With r2SCAN, we obtain for Ni$_2$MgP$_2$ (space group I4/mmm) a formation energy of -0.60 eV/atom.